InGaZnO₄ (amorphous, low density, 4.75 g/cm³), In atom (neighbours O at 2.06, 2.07, 2.12, 2.20 and 2.21 Å; nearest metal Ga at 2.92 Å; 2.49 Å from the defect) at an O vacancy holding two H (charge +1; as two H on metals; the missing O was bonded to 2 In and 1 Ga; nearest metals Ga at 1.7 Å, In at 2.0 Å, In at 2.4 Å, Ga at 3.3 Å and Zn at 3.9 Å) by LAK on r2SCAN geometries (remark: a learned potential made the glass; the structure isn't a minimum in HSE06; the isotropic part lacks core polarization; this form is never the stable one in HSE06) → isotropic ¹¹⁵In hyperfine coupling -129 MHz, principal ¹¹⁵In hyperfine value (smallest in size) -122 MHz, principal ¹¹⁵In hyperfine value (middle in size) -131 MHz, principal ¹¹⁵In hyperfine value (largest in size) -133 MHz